[r2SCAN] O₅Y₂Zr [Pnma, #62]: energy of formation = -3.77 eV per atom
[r²SCAN+rVV10] Ca3GaAs3 [Pnma], (100) surface: surface energy = 0.66 J/m²
[r²SCAN+rVV10] CsMnAs [P4/nmm], (001) surface: work function = 1.56 eV
[r2SCAN] CuPd₃Sc₄ [P4/mmm, #123]: shear modulus = 44 GPa, Young's modulus = 117 GPa
[the study of a defect (r²SCAN, against HSE06's band edges)] O₅Te₂ [P2₁, #4], Pa_Te: defect's formation energy in mid-gap, under the growth that favours it = 1.42 eV
[r2SCAN] Ag2CuTaTe4 [P-42m]: electronic permittivity by r2SCAN = 6.99
[r2SCAN] (1 0 0)-oriented Cu₂GaTe₃ surface [Imm2, #44]: work function = 5.20 eV
[r²SCAN+rVV10] AsGaInP [R3m, #160]: binding energy of a hydrogen-like donor = 4.6 meV, orbital radius of a hydrogen-like donor = 112.4 Å, static permittivity that screens a point charge = 14.0